First-principles data

Compound & Case & Method & Remark & Result \\
\hline
GaAlAs$_{2}$ (P-4m2) with a substitutional Si concentration of 6.8×10²⁰/cm³ (6.25% of Al lattice sites) & ordered alloy, periodic dopants in charge state q = 0, undoped lattice parameters from r2SCAN, w/o SOC & HSE06 on r2SCAN geometries & this method missed its lab check; the sampled k-points may miss some valleys & upward shift of the absorption onset energy (pristine host, same electron density, uniform neutralising background) 0.335 eV; m*$_{opt}$ (undoped host + jellium, same electron concentration) 0.323 m0; unscreened plasma energy ħω_p of the undoped host at the same electron density in jellium 1.71 eV \\
InGaZnO4 (R3m) with P on 11.1% of the Ga sites (1.4×10²¹ cm⁻³) & crystal with Ga and Zn in separate layers, periodic array of neutral dopants, at the undoped r2SCAN lattice, site symmetry m, no spin-orbit coupling & HSE06 on r2SCAN geometries & this method missed its lab check; another form is close in energy, and other methods may prefer it & optical band gap widening of the undoped host with the same number of electrons in the rigid-band model 1.902 eV; rigid-band conductivity effective mass of the pure host at the same free-electron density 0.619 m0; unscreened plasma energy E$_{p}$ for an equal density of conduction electrons in the frozen band structure of the undoped crystal 2.46 eV \\
GaAlAs$_{2}$ (P-4m2) with a substitutional Cd concentration of 3.4×10²⁰/cm³ (3.12% of Al lattice sites) & ordered alloy, periodic dopants in charge state q = 0, undoped lattice parameters from r2SCAN, w/o SOC & r²SCAN & the same calculation in HSE06 missed its lab check & Burstein–Moss shift ΔE$_{BM}$ (undoped host, rigid bands, same hole concentration) 0.169 eV; optical mass m$_{opt}$ of the pristine host in the rigid-band approximation (RBA) at equivalent hole doping 0.467 m0; unscreened plasma energy of the undoped host in the rigid-band approximation at the same hole concentration 1.00 eV \\
GaSb (F-43m) with a substitutional tellurium concentration of 1.1×10²¹ cm⁻³ (6.25% of the antimony sublattice) & periodically arranged neutral impurities, cell dimensions from r2SCAN+rVV10 for the undoped crystal, no spin-orbit interaction & LAK on r2SCAN geometries & the same calculation in HSE06 missed its lab check & optical band gap widening of the undoped host with the same number of electrons in the rigid-band model 0.619 eV; rigid-band conductivity effective mass of the pure host at the same free-electron density 0.212 m0; unscreened plasma energy E$_{p}$ for an equal density of conduction electrons in the frozen band structure of the undoped crystal 2.68 eV \\